First-principles data

At the GGA-PBEsol level, Ge on Nb's site at the 1/2⟨111⟩ screw dislocation in Nb in Im-3m (Burgers vector 1/2⟨111⟩, line along ⟨111⟩, one defect per 8.5 Å of line) shows a dNN(Ge) at the dislocation core of 2.71 Å, a Löwdin atomic charge of Ge at the dislocation core of -0.49 e, a separation between the most favourable binding site and the centre of the dislocation core of 3.3 Å and an excess Voronoi cell volume at its preferred segregation site in the solute-free core of 0.8 %.
At the GGA-PBEsol level, Ge_Al at the 60° 1/2⟨110⟩ dislocation in Al (aluminum) in Fm-3m, cubic (b = 1/2⟨110⟩, ξ ∥ ⟨110⟩, (111) glide plane, defect repeated periodically every 8.5 Å along the line) shows a dNN(Ge) at the dislocation core of 2.74 Å, a Löwdin atomic charge of Ge at the dislocation core of -0.08 e, a separation between the most favourable binding site and the centre of the dislocation core of 3.2 Å and an excess Voronoi cell volume at its preferred segregation site in the solute-free core of 6.3 %.